DFT results

BaLaPd₂As₂ in P3̄m1, trigonal
functional: DFT-HSE06
computed band gap: 0.0 eV

Pb₂Hf₂ZrO₈ in C2/m, monoclinic, at 5 gigapascals
functional: DFT-PBEsol
directionally averaged hole effective mass (harmonic mean): 0.744 m_e
median photon energy hν for optical transitions: 6.950 eV

LiRuC₂O₆ in R3̄, rhombohedral
functional: PBEsol+SOC
net magnetic moment μ: 0.1 μB/atom

Mn₃Cu in Pmmn, orthorhombic
functional: MACE-MPA-0 (machine-learned potential)
volume: 12 Å^3/atom

Cu₉Hg₂Ge in P4/mmm, tetragonal
functional: DFT-PBEsol
remark: without LO-TO splitting
top zone-centre optical mode: 221 cm^-1

RhCu₃Al₃ in R3m, rhombohedral
functional: MACE-MPA-0 (machine-learned potential)
remark: without LO-TO splitting
top zone-centre optical mode: 316 cm^-1

NiTiO3 in Pnma
functional: rigid-ion Morse (force field)
shear modulus (VRH average): 104.4 GPa
Young's modulus (Voigt–Reuss–Hill average): 264.6 GPa
Voigt-Reuss-Hill Poisson ratio ν_VRH: 0.267
polycrystalline P-wave velocity: 7.981 km s⁻¹
isotropic aggregate VS: 4.502 km s⁻¹
Debye temperature from elastic constants: 693.0 K

rubidium tetrafluoroaurate (RbAuF₄) in P4/mmm, tetragonal, at 2.5 gigapascals
functional: DFT-r2SCAN
remark: doubtful
shortest bond length from Au to its first coordination sphere: 1.973 Å

Re₅Ga in Cmmm, orthorhombic
functional: DFT-PBEsol
density of states within about 0.2 eV of the Fermi energy: 0.955 states/eV per atom
shear modulus (VRH average): 78.52 GPa
Young's modulus (Voigt–Reuss–Hill average): 217.9 GPa
Voigt-Reuss-Hill Poisson ratio ν_VRH: 0.387
polycrystalline P-wave velocity: 4.731 km s⁻¹
isotropic aggregate VS: 2.029 km s⁻¹

MnGa₄ in Im3̄m, cubic, biaxial ε∥ = +2%, (110) plane
functional: MVS
remark: not the ground state
net magnetic moment μ: 0.2 μB/atom

PbIn2SnO6 in R-3, at 6 GPa
functional: TM
computed lowest direct band-gap energy E_dir: 1.925 eV

Pd₄In₃ in R3̄, rhombohedral, under uniaxial strain of +2.25% in the [11̄00] direction, other dimensions fixed
functional: DFT-HSE06
density of states within about 0.4 eV of the Fermi energy: 0.290 states/eV per atom
energy difference ΔE with respect to the unstrained lattice: 4.457 meV atom⁻¹
uniaxial stress (+ tensile, − compressive): 3.441 GPa

HfV₂SnS₈ in P2/m, monoclinic, ferromagnetic
functional: r2SCAN+D3(BJ)
computed band gap: 0.0 eV

tetragonal copper nitroprusside (FeCuC₅N₆O), biaxial ε∥ = +0.8%, (110) plane
functional: DFT-HSE06
computed band gap: 3.9 eV

C₄H₄N₈ in P2₁/c, monoclinic
functional: r2SCAN+D3(BJ)
computed band gap: 2.5 eV

silver gallium oxide (AgGaO₂) in Pna2₁, orthorhombic, strained +5.4% in shear between [001] and [010]
functional: MN15-L
computed band gap: 0.7 eV
measured: unstrained AgGaO2 (β, cristobalite structure, Pna21): band gap = 2.18 eV

Y₂Co₆Al₃B in P6̄m2, hexagonal, ε_[0001] = -3%, uniaxial
functional: DFT-HSE06
remark: doubtful
net magnetic moment μ: 0.7 μB/atom

Sr₂ZrIrO₆ in C2/m, monoclinic
functional: DFT-PBEsol
lowest zone-centre optic mode frequency (negative when imaginary): 50.11 cm^-1

WTaMoRu₅ in Cm, monoclinic
functional: DFT-PBEsol
volume: 14 Å^3/atom

Ag₅Zn₂ in I4/mmm, tetragonal
functional: MACE-MPA-0 (machine-learned potential)
bulk elastic modulus: 77 GPa

Sn5CdTe6 in C2/m, +2% uniaxial strain along [010]
functional: DFT-r2SCAN
longest center-to-vertex distance in the Te coordination polyhedron: 3.229 Å
strain averaged over the two transverse directions: -0.619 %

C13H6Te12 in P-1
functional: vdW-DF-cx
remark: doubtful: it includes the strain energy of another functional's geometry
E_f: 0.6 eV/atom

Al₉Y₃N₂ in P3̄m1, trigonal
functional: SevenNet-l3i5 (machine-learned potential)
remark: without LO-TO splitting
top zone-centre optical mode: 557 cm^-1

AuBGeS₄ in I4̄, tetragonal
functional: DFT-HSE06
computed lowest direct band-gap energy E_dir: 2.622 eV
directionally averaged hole effective mass (harmonic mean): 1.224 m_e

PtMoSe₄ in C2/m, monoclinic
functional: r2SCAN+rVV10
density of states within about 0.2 eV of the Fermi energy: 0.508 states/eV per atom
shear modulus (VRH average): 27.00 GPa
Young's modulus (Voigt–Reuss–Hill average): 68.16 GPa
Voigt-Reuss-Hill Poisson ratio ν_VRH: 0.262

LaCuSe₂ in P6₃/mmc, hexagonal
functional: HSE06+BSE
remark: doubtful
binding energy of the lowest Q = 0 exciton: 0.419 eV

MnNi₅Ga₆ in Immm, orthorhombic
functional: PET-OMat-S (machine-learned potential)
remark: not the ground state
E_f: -0.3 eV/atom

aluminum niobate (AlNbO₄) in Cmcm, orthorhombic
functional: DFT-PBEsol
remark: doubtful: two programs disagree under PBEsol; without LO-TO splitting
top zone-centre optical mode: 913 cm^-1

Mg₃TaAu₄ in P4/mmm, tetragonal, in the Mg₃HfAu₄ lattice
functional: OFR2
density of states within about 0.2 eV of the Fermi energy: 0.437 states/eV per atom

Zr₂TaNbGe₂ in Immm, orthorhombic, biaxial ε∥ = -1.2%, (001) plane
functional: BEEF-vdW
remark: doubtful: the average over energy may be far from the value at the Fermi level itself, and can even change the other way
density of states within about 0.2 eV of the Fermi energy: 0.472 states/eV per atom

Cs₂TeO₂F₄ in I4/mmm, tetragonal
functional: HLE16
computed lowest direct band-gap energy E_dir: 3.440 eV

manganese distannide (MnSn₂) in I4/mcm, tetragonal, biaxial ε∥ = +2.4%, (110) plane
functional: DFT-r2SCAN
relative change in the (110) interplanar spacing: -1.528 %